[ωB97M-V//PBE0-D3(BJ)] gas-phase reaction AlH2(vinyl) → AlH + C2H4 (remark: not checked against measurements): 298 K reaction enthalpy = 120.2 kJ mol⁻¹, ΔG (298 K, 1 bar) = 85 kJ mol⁻¹, ΔG (500 K, 1 bar) = 61 kJ mol⁻¹, ΔG (700 K, 1 bar) = 38 kJ mol⁻¹
[PBEsol on r²SCAN geometries] C (Fd-3m), substitutional B solute on the C site at a coherent (111) twin boundary, net charge 0, dopant plus its carrier, as at high doping levels (remark: not checked against measurements): segregation energy at the site closest to the fault plane (negative = bound) = -0.110 eV